Computed values

| Formula | Case | Method | Largest F-P bond length inside the adsorbate [Å] |
|---|---|---|---|
| PF3 adsorbed on silicon-terminated IrSi(011) (lattice axes b < a < c) with a precoverage of 16.5 Si per nm² | 1.57 nm² cell | rev-vdW-DF2 | 1.60 |